the gas-phase reaction Mo(EtCp)(CO)2(NO) → Mo(EtCp)(CO)2 + NO was studied in PBE0-D3(BJ), where its Mo-N bond distance to the departing ligand in the reactant complex equals 1.801 Å, its total Mayer-Wiberg bond order to the leaving ligand equals 1.50, its relaxed force constant of the cleaved bond, before cleavage equals 520 N/m, its total Bader charge of the departing ligand in the reactant complex equals -0.49 e and its electronic dissociation energy to unrelaxed fragments equals 364 kJ/mol.